Simulation summary

Compound	System	Theory	Remark	²⁵Mg quadrupolar coupling constant CQ [MHz]	Atomic spin population (Voronoi partitioning) [electrons]
periclase (magnesia)	nearest-neighbor Ga(Mg)–Na(Mg) pair, charge -1, spin 1/2, about C2v symmetry, nucleus: Mg with 6 O at 2.03 to 2.12 Å, 4.31 Å from the atom with the most spin, mean of 2 alike	r²SCAN on HSE06 geometries	this charge is never the stable one	-4.22	0.009